Simulation summary

r2SCAN gives Ca2VO4Cl (#57) a crystallographic density Dx of 3.09 g/cm^3, an energy relative to competing phases of -15 meV atom⁻¹ and a cohesive energy per atom of 5.77 eV/atom. When it is measured, the density is 3.06 g/cm³ (spodiosite type, orthorhombic, directly measured density).